First-principles data

Formula	Method	Remark	Result
reaction Al(CH3CH(CH2)CH3)2(EtCp)* → Al(CH3CH(CH2)CH3)(EtCp)* + CH3CH(CH2)CH3* on Al/Ni-terminated NiAl(110)	harmonic transition-state theory on r²SCAN+rVV10//rev-vdW-DF2	the same calculation in rev-vdW-DF2 missed its lab check on barriers	log10 of the forward rate constant in s⁻¹ (200 °C) 11.3; log10 of the forward rate constant in s⁻¹ (300 °C) 11.5; log10 of the forward rate constant in s⁻¹ (400 °C) 11.6; log10 of the backward rate constant in s⁻¹ (300 °C, per site at unit coverages) 7.0; log10 of the reaction probability per collision from the gas (300 °C) 0.0
the reaction AlHBr* → AlH* + Br* on Al-terminated Al3Ta(110)	harmonic transition-state theory on optB88-vdW//rev-vdW-DF2	the same calculation in rev-vdW-DF2 missed its lab check on barriers	log10 of the forward rate constant in s⁻¹ (200 °C) 7.7; log10 of the forward rate constant in s⁻¹ (300 °C) 8.6; log10 of the forward rate constant in s⁻¹ (400 °C) 9.2; log10 of the backward rate constant in s⁻¹ (300 °C, per site at unit coverages) 11.4
reaction AlH(N(CH3)2)2* → AlH(N(CH3)2)* + N(CH3)2* on Al/Rh-terminated RhAl(110)	harmonic transition-state theory on r²SCAN+rVV10//rev-vdW-DF2	the same calculation in rev-vdW-DF2 missed its lab check on barriers	log10 of the forward rate constant in s⁻¹ (200 °C) 5.7; log10 of the forward rate constant in s⁻¹ (300 °C) 7.2; log10 of the forward rate constant in s⁻¹ (400 °C) 8.2; log10 of the backward rate constant in s⁻¹ (300 °C, per site at unit coverages) 9.6; log10 of the reaction probability per collision from the gas (300 °C) 0.0
the reaction cyclo[CH(SiH3)CHCHCHCH]* → (Cp)* + SiH3* on Co/Si-terminated CoSi2(110)	harmonic transition-state theory on optB88-vdW//rev-vdW-DF2	the same calculation in rev-vdW-DF2 missed its lab check on barriers; it probably has a faster way to split	log10 of the forward rate constant in s⁻¹ (200 °C) -10.3; log10 of the forward rate constant in s⁻¹ (300 °C) -6.3; log10 of the forward rate constant in s⁻¹ (400 °C) -3.6; log10 of the backward rate constant in s⁻¹ (300 °C, per site at unit coverages) -11.1; log10 of the reaction probability per collision from the gas (300 °C) -13.4